## Ta_4 cluster on the bare buckled-dimer Si(100) surface in its p(2×2) cell, lowest-energy structure found, unreacted with the surface
PBEsol results
remark: the same calculation in r2SCAN+rVV10 missed its lab check; may include a change of the surface itself; an atom lies within the surface; rests on an intact structure that is metastable against reacting with the surface; the flat form isn't level
dissociation energy for loss of one atom as an isolated adatom: 1.54 eV

## 4-atom rhodium cluster on the bare (0001) face of β-Si₃N₄, lowest-energy structure found, unreacted with the surface
PBEsol results
remark: the same calculation in r2SCAN+rVV10 missed its lab check; an atom lies within the surface; the surface is metastable, as it has a lower form
dissociation energy for loss of one atom as an isolated adatom: -0.31 eV